Calculated properties

formula & system & functional & remark & dissociation energy for release of a free H atom, defect charge q = 0 in both initial and final states [eV] & dissociation energy for release of a free H atom, defect charge q = -1 in both initial and final states [eV] & E$_b$ vs. free H atom (E$_F$ = E$_V$ of Si$_{0.75}$Ge$_{0.25}$, positive when bound) [eV] \\
\hline
Si vacancy with added H near the interface of pseudomorphic Si0.75Ge0.25 on Si(001) & 3.4 Å into the Si0.75Ge0.25 from interface 1 & r²SCAN & one site in one model; a nearby site is lower; a lower state of another sort isn't counted; not checked against measurements & 2.97 & 3.18 & 2.97 \\